Computed values

Ag2CdTiS2Se2 (space group Fmm2, No. 42) | PBEsol | conduction-band effective mass 0.92 mₑ
In2SnTe (space group I-42d, No. 122) | GAM | ΔH_f -0.06 eV/atom